Computed values

Q: What does HSE06 on r2SCAN geometries give for an O atom (bonded to 2 In and 1 Ga; 2.09 Å from the defect) at interstitial H (charge -1; as a hydroxyl; nearest metals Zn at 2.7 Å, In at 2.7 Å, Ga at 3.0 Å, Ga at 3.1 Å and In at 3.2 Å) in amorphous InGaZnO4 of low density (5.24 g/cm³) (remark: such values missed their lab check; a learned potential made the glass; metals trap two of the electrons, and in HSE06 such forms are almost never as stable as charge +1; includes a lasting rearrangement of the glass)?
A: The ¹⁷O C_Q is 4.72 MHz.